Calculated properties

InGaZnO4 (amorphous), In atom (neighbours O at 2.07, 2.07, 2.10, 2.12 and 2.48 Å; nearest metal In at 2.98 Å; 2.34 Å from the defect) at interstitial H (charge +1; as a hydroxyl; nearest metals In at 2.3 Å, Ga at 2.4 Å, In at 2.5 Å, Ga at 2.6 Å and Ga at 2.9 Å) by r²SCAN ΔSCF (remark: not checked against measurements; a learned potential made the glass; without the cell's charged background, about 0.2 eV higher per unit of positive charge) -> ΔBE(In 3d) relative to the In mean in the defect-free film 0.27 eV